First-principles data

According to Boltzmann equation in r²SCAN, orthorhombic Ba$_2$YGaTe$_5$ (Cmc2$_1$) has a fractional contribution of intermode tunnelling to κ$_{ph}$ at T = 300 K from the phonon Boltzmann equation in r2SCAN of 8.65 %, a κ$_{ph}$ anisotropy ratio (max/min, 300 K, r2SCAN-BTE) of 4.38, a smallest eigenvalue of the κ$_L$ tensor at 300 K (r2SCAN-BTE) of 0.51 W/mK, a mode-averaged phonon linewidth normalized by frequency at 300 K with the r2SCAN meta-GGA of 1.8 % and an orientationally averaged κ$_{lat}$ at 300 K from r2SCAN of 1.17 W/mK.

According to r²SCAN+rVV10, orthorhombic TlPb$_3$Se$_4$ (Cmmm) has an a-axis plasma energy ħω_p of 3.20 eV, a ħω_p,b of 2.46 eV, a c-axis plasma energy ħω_p of 3.20 eV and a ħω_p (largest principal component) of 3.20 eV.